Calculated properties

Compound, System, Functional, Remark, Density of atomic contacts across the interface between film-side Mg and electrode-side Zr [per nm²], Shortest contact distance between film Mg and electrode Zr atoms [Å], Mean interfacial bond length between film Mg and electrode Zr [Å]
"capacitor stack at 0 V (film: wurtzite Zn₀.₆₇Mg₀.₃₃O (0001), both electrodes: Zr (0001))", "8 cation planes thick, ordered alloy with zigzag chains of the rarer cation, hcp Zr strained to fit the film, single domain, at the interface that the polarization points toward", r2SCAN+rVV10, not checked against measurements; an interface reacted; the film reconstructed here, 14.7, 3.23, 3.42